Task: estimate the r²SCAN result for AgCuSSe3SiSr (P1).
Answer: heat of formation -0.9 eV/atom

Q: What does PBEsol give for KLi2RbTe2 (P4mm) (remark: without LO-TO splitting)?
A: The highest-frequency Γ mode without LO–TO splitting is 328 cm-1.

Q: What does MN12-L give for STeZn2 (P-4m2) (ε = +1.6% along [001], all other strain components zero)?
A: The theoretical E_g (direct) is 1.150 eV.

Q: What does Stillinger-Weber (force field) give for Hg2S2Se3Zn3 (R3m)?
A: The compression modulus is 68 GPa.

Task: estimate the optPBE-vdW result for Sc2GaP (Cmcm).
Answer: average volume per atom 20 Å³ per atom

Task: estimate the r²SCAN result for SrBrCl (F-43m).
Answer: average volume per atom 31 Å³ per atom

Q: What does PBEsol give for TiPdSn (P63/mmc)?
A: The ρ(300 K) is 35 uOhm cm.

Q: What does PET-OMAD-S+D3(BJ) (machine-learned potential) give for CsH9Mg3Rb2 (R3m)?
A: The Voigt–Reuss–Hill shear modulus is 21.49 GPa, the Hill-averaged Young's modulus is 51.31 GPa, the maximum phonon frequency at Γ (simulation cell) is 1418 cm-1, the mixing enthalpy with respect to R-3m CsMgH3 and R-3m RbMgH3 is 1.992 meV per atom, the Poisson's ratio (Voigt–Reuss–Hill average) is 0.194 and the longitudinal sound velocity v_l (polycrystalline) is 4.359 km/s.

Q: What does LDA give for MnNi7 (Fm-3m)?
A: The average volume per atom is 10 Å³ per atom.

Q: What does PBEsol give for B2Ga2InSb5 (R3m)?
A: The mean density of states in a window of roughly ±0.2 eV centred on E_F is 0.119 states/eV per atom, the Voigt–Reuss–Hill shear modulus is 32.25 GPa, the Hill-averaged Young's modulus is 81.97 GPa, the elastic modulus C11 is 97.72 GPa, the elastic modulus C12 is 35.01 GPa and the elastic modulus C13 is 35.45 GPa.

Task: estimate the r²SCAN+D3(BJ) result for Cs2BaCaZnSe4 (Cm).
Answer: theoretical bandgap energy 2.1 eV

Q: What does optB86b-vdW give for Zr3In (Pmmm)?
A: The heat of formation is -0.2 eV/atom.

Q: What does rSCAN give for PtRu (P4/nmm)?
A: The mean density of states in a window of roughly ±0.2 eV centred on E_F is 0.827 states/eV per atom and the average electron speed at the Fermi level is 5.585 10⁵ m/s.

Task: estimate the r²SCAN result for CoGa3La (I4mm) (lattice parameters set to LaCoSi3 values).
Answer: ρ(300 K) 47 uOhm cm

Q: What does optPBE-vdW give for As2BiSb (R3m) (ε = +1% along [1-100], all other strain components zero) (remark: doubtful)?
A: The average electron speed at the Fermi level is 4.604 10⁵ m/s.

Q: What does PBEsol give for MgZnAl (Cmcm)?
A: The ρ(300 K) is 8 uOhm cm.

Task: estimate the r²SCAN result for CaSn2S3 (I4/mmm).
Answer: electron effective mass m* 0.16 mₑ

Task: estimate the PET-OMat-S+D3(BJ) (machine-learned potential) result for Cd3Ga3I3SeTe2 (P31m).
Answer: Voigt–Reuss–Hill shear modulus 12.25 GPa, Hill-averaged Young's modulus 30.96 GPa, elastic modulus C11 52.79 GPa, elastic modulus C12 17.09 GPa, elastic modulus C13 9.48 GPa and elastic modulus C33 29.56 GPa

Task: estimate the PBEsol result for CdSSeTe2Zn3 (Cm) (remark: without LO-TO splitting).
Answer: highest-frequency Γ mode without LO–TO splitting 285 cm-1

Q: What does r²SCAN give for platinum diselenide (Fd-3m)?
A: The Poisson's ratio (Voigt–Reuss–Hill average) is 0.286, the longitudinal sound velocity v_l (polycrystalline) is 3.155 km/s, the isotropic aggregate V_S is 1.727 km/s and the θ_D^el is 199.1 K.

Q: What does PBEsol give for BeCdGe2P4 (I-4)?
A: The heat of formation is -0.2 eV/atom.

Q: What does PBEsol give for Ca4PoTe3 (Pm-3m)?
A: The heat of formation is -1.6 eV/atom.

Q: What does HSE12s+SOC give for Al2HfNi4Zr (P-6m2)?
A: The average volume per atom is 14 Å³ per atom.

Q: What does r²SCAN+D3(BJ) give for Ca2PRh3 (R-3m)?
A: The theoretical bandgap energy is 0.0 eV.